Computed values

HSE gives a Si vacancy with added H near the interface of nitrided SiO2 on 4H-SiC(11-20) (depth 2.2 Å in 4H-SiC, interface 1) (remark: one site in one model; the defect moves or rebonds away from this site; the passivant doesn't stay bonded at the defect; its rebonding leaves an atom further out short of a bond; its depth differs with its charge; not checked against measurements) an E_b (positive = bound) vs. H_i at 6.8 Å depth in 4H-SiC, E_F = E_VBM of 4H-SiC of 1.51 eV.